Calculated properties

r2SCAN meta-GGA predicts that Ni2Ta9S6 (P-62m, no. 189) (remark: metallic, and in good metals electrons carry most of the heat) has a B/G of 2.12, a longitudinal sound velocity v_L of 4.64 km s⁻¹, a v_t of 2.49 km s⁻¹, a mean sound velocity v_m of 2.78 km s⁻¹, a Debye temp. of 318 K and a minimum phonon thermal conductivity of 0.79 W m⁻¹ K⁻¹.